Calculated properties

We ran DFT-HSE06 on KCs2As [P6_3/mmc] and found that its computed Eg^dir is 0.87 eV. When MgBa2O3 [Cmc2_1] is calculated with DFT-r2SCAN, the computed energy band gap is 3.37 eV. When TlScSe2O8 [P-3m1] is calculated with DFT-r2SCAN, the V/N is 17.2 Å^3/atom. When Rh3MnY2 [R-3m] is calculated with DFT-PBE, the net magnetic moment μ is 0.51 μB per atom. We ran DFT-PBE on LuLiCs2F6 [Fm-3m] and found that its ΔHf is -3.29 eV per atom. When NiV(OH)6 [P1] is calculated with r2SCAN+U+rVV10, the ΔHf is -1.38 eV per atom. We ran r2SCANh on CuIrS3 [Cmc21] and found that its computed energy band gap is 1.15 eV. We ran DFT-HSE06 on LuSF [P4/nmm] and found that its computed Eg^dir is 2.30 eV. We ran DFT-r2SCAN on Ca2AgP2O8 [P-1] and found that its mass density is 3.60 g cm⁻³, its energy relative to competing phases is 17 meV per atom and its cohesive energy (E_coh) is 5.36 eV per atom. We ran r2SCAN+rVV10 on Cs3OI [P6_3/mmc] and found that its V/N is 38.9 Å^3/atom. We ran r2SCAN+rVV10 on VLaF7 [Pmmn] and found that its V/N is 12.6 Å^3/atom. We ran DFT-r2SCAN on OsNaK2O6 [Fm-3m] and found that its V/N is 14.3 Å^3/atom. When BiNaCs2I6 [I4/m] is calculated with DFT-HSE06, the computed Eg^dir is 3.34 eV. When CuBr-IV is calculated with r2SCAN+rVV10, the computed isolated monolayer bandgap is 2.02 eV. When Ga2Ti5N3 [R-3m] is calculated with DFT-r2SCAN, the V/N is 12.2 Å^3/atom. We ran r2SCAN+U on NiK2XeO6 [Fm-3m] and found that its ΔHf is -0.50 eV per atom. We ran DFT-r2SCAN on LaMgSi2 [I41/amd] and found that its V/N is 21.6 Å^3/atom. When Ti8Ge [P-62m] is calculated with DFT-r2SCAN, the computed energy band gap is 0.00 eV. We ran DFT-r2SCAN on SnPd [P-6m2] and found that its ΔHf is -0.36 eV per atom. When AlPO4 [P6_3] is calculated with DFT-r2SCAN, the ΔHf is -2.85 eV per atom. When AlPO4 (phase not stated) is measured, the formation enthalpy is -1733.8 kJ/mol, or -2.9949 eV/atom (single crystal, 298 K). We ran RPBE on K3ON3 [P4/mbm] (compare: mixture) and found that its volume V from the Hammer–Hansen–Nørskov functional (RPBE) is 23.77 Å^3/atom and its E_form (GGA-RPBE) is -0.400 eV per atom. We ran r2SCAN+rVV10 on Tl2SiAs2 [C2/c] and found that its V/N is 25.9 Å^3/atom. We ran r2SCAN+rVV10 on famatinite-type Cu3SbSe4 and found that its mass density is 5.85 g cm⁻³, its energy relative to competing phases is -5 meV per atom, its cohesive energy (E_coh) is 3.47 eV per atom and its density of states at the Fermi level is 0.23 per eV per atom. Measurements on it find a density of 6 g/cm³ (298 K, pycnometric). We ran DFT-r2SCAN on Co6H [C2/m] and found that its ΔHf is 0.05 eV per atom.